DFT results

PBEsol predicts that HgKRbTe in F-43m, cubic has an effective mass of electrons of 0.35 m_0.

r²SCAN gives Al4As2PSb in P-42m, tetragonal an effective mass of electrons of 0.22 m_0.

BEEF-vdW predicts that Cd3SSeTe in C222_1, orthorhombic has an effective mass of electrons of 0.06 m_0.

r²SCAN predicts that Cd3HgMg2Te6 in P3m1, trigonal has an effective mass of electrons of 0.10 m_0.